DFT results

AlHf9Si4 [I4/mcm] was studied in r²SCAN, where its theoretical band gap Eg equals 0.0 eV.